formula, symmetry, system, method, remark, result
vapor-phase ligand metathesis of RhCl(CO)₂ with SiH₂Cl₂ giving RhH(CO)₂ and SiHCl₃, -, -, CCSD(T)//ωB97X-D3(BJ), not checked against measurements, ΔH of reaction at 298 K -7.9 kJ/mol
splitting of surface-bound MoCl₅ into adsorbed MoCl₄ and one chlorine adatom on the silicon-terminated (112) face of tetragonal MoSi₂ precovered with 7.3 hydrogen atoms per square nanometer, -, simulation cell of 1.24 nm² in the surface plane, optB88-vdW//rev-vdW-DF2, "the same calculation in rev-vdW-DF2 missed its lab check on clean surfaces' barriers; the surface itself rearranges; the layer rearranges into a higher form than its reference, and a lower one may exist; it binds differently on the clean surface", "E_TS(covered) − E_TS(clean), both relative to the gas phase 1.59 eV"
Si(100)-(2×1):Cl with one Cl per dimer atom, -, "etch step (*Si)2(*SiCl)Si• + SF6(g) → (*Si)2(*SiCl)SiF + SF5(g) (the dangling bond taking F from SF6), periodic slab with a lateral area of 1.18 nm²", transition-state theory on r2SCAN+rVV10, this method missed its lab check on barriers; semilocal DFT tends to lower or remove radicals' barriers, "log10 reaction rate (s⁻¹ per free site, from gas, 1 Torr, 25 °C) 1.2; log10 reaction rate (s⁻¹ per free site, from gas, 1 Torr, 250 °C) 2.2; log10 reaction rate (s⁻¹ per free site, from gas, 1 Torr, 600 °C) 3.0; base-10 logarithm of the first-order rate constant in s⁻¹ for reaction of the adsorbed reactant at 25 °C 8.3; base-10 logarithm of the first-order rate constant in s⁻¹ for reaction of the adsorbed reactant at 250 °C 10.5"
a 5-atom Au cluster on monolayer h-BN, -, lowest heaped or upright form, r2SCAN+rVV10, -, shortest Au-Au distance in the cluster 2.59 Å; min. distance to a surface nitrogen atom 2.54 Å; sum of the Bader charges of the cluster atoms -0.08 e; net spin magnetisation of the cluster by Hirshfeld partitioning 0.8 Bohr magnetons; cluster–substrate binding energy excluding the relaxation of the detached cluster (positive = bound) 1.00 eV
β-Si₃N₄, P6₃/m, "Ti–H defect pair (Ti_Si–Hᵢ), charge state -1, Cs symmetry", r2SCAN, -, H-Ti bond distance at the defect site 1.733 Å; total spin magnetic moment 0 Bohr magnetons
"hydroxylated α-cristobalite SiO₂(101) (single silanols, 4.9 OH/nm²)", -, "C atom (in C7H19HfN2O; bonded to 3 H and N; 3.9 Å above the adsorbate-free surface's top heavy atom) of the adsorbed product of the step O-Hf(NEtMe)3* + MeOH → O-Hf(NEtMe)2(OMe)* + HNEtMe (earlier: Hf(NEtMe)4 binds at O-H and loses NEtMe as HNEtMe), adsorbed at an areal density of 0.61/nm²", r2SCAN+rVV10, the product may have lower forms, shortest C–H bond 1.09 Å; longest C–H bond length 1.10 Å; bond length d(C-N) 1.45 Å
one Cu atom adsorbed on two W monolayers grown pseudomorphically on Ta(110), -, -, RPBE, not checked against measurements; the added element's arrangement is assumed, lowest hopping diffusion barrier 0.295 eV
alpha-Al2O3, R-3c, Zn on Al's site, DD-RSH-CAM, a lower state may be missing; the host's gap may be too wide; this method missed its lab check, ε(+/0) − E_v 1.93 eV; E_c − ε(+/0) 8.05 eV; ε(0/-) − E_v 2.27 eV; E_c − ε(0/-) 7.71 eV
amorphous InGaZnO4 of low density (4.75 g/cm³), -, "Zn atom (bonded to 4 O; 2.63 Å from the defect) at interstitial H (charge -1; as a hydroxyl; nearest metals Ga at 2.4 Å, Zn at 2.6 Å, In at 2.6 Å, Ga at 3.0 Å and Ga at 3.1 Å)", r2SCAN, "such values missed their lab check; a learned potential made the glass; metals trap two of the electrons, and in HSE06 such forms are almost never as stable as charge +1; includes a lasting rearrangement of the glass", C_Q(⁶⁷Zn) 51.9 MHz; η_Q 0.42
chlorine-assisted abstraction SiH₄* + Cl* → SiH₃* + HCl* on Rh(111) precovered with 6.0 Cl per nm², -, simulation cell of 1.01 nm² in the surface plane, optB88-vdW//rev-vdW-DF2, the same calculation in rev-vdW-DF2 missed its lab check on clean surfaces' barriers; a bond is so stretched that an adsorbate may be little more than its pieces; an adsorbed state may be short-lived, E_TS − E(separately adsorbed products) 0.69 eV
SiCl₃I adsorbed on the Ni/Si-terminated NiSi(111) surface, -, -, detailed balance with unit sticking on rev-vdW-DF2, this method missed its lab check on binding energies, log10 k_des (s⁻¹) at 200 °C 11.2; log10 k_des (s⁻¹) at 300 °C 12.1; log10 k_des (s⁻¹) at 400 °C 12.6
gas-phase dissociative ionization e⁻ + aniline → C6H6N (SMILES [NH]c1ccccc1) + H⁺ + 2 e⁻, -, -, B2GP-PLYP-D3(BJ)//ωB97X-D3(BJ), this method's mean absolute error is over its lab check's limit; spin-contaminated, thermochemical threshold E_th(0 K) 17.57 eV